| Crystal | Case | Theory | Remark | C_Q(¹⁷O) [MHz] |
|---|---|---|---|---|
| amorphous InGaZnO4 of low density (5.24 g/cm³) | O atom (bonded to 1 Ga and 3 Zn; 2.90 Å from the defect) at an O vacancy holding one H (charge +1; as H on metal; the missing O was bonded to 2 Ga and 1 Zn; nearest metals Ga at 1.8 Å, Ga at 1.9 Å, Zn at 2.6 Å, Zn at 3.0 Å and Zn at 3.2 Å) | HSE06 on r²SCAN geometries | such values missed their lab check; a learned potential made the glass | 2.51 |